| compound | space group | method | magnetization M [μB per atom] |
|---|---|---|---|
| AuInI4 | I-4 | r2SCAN+rVV10 | 0.0 |